Calculations on SrMgCl4 (#36) with GGA-PBE yield a theoretical band gap of 4.90 eV.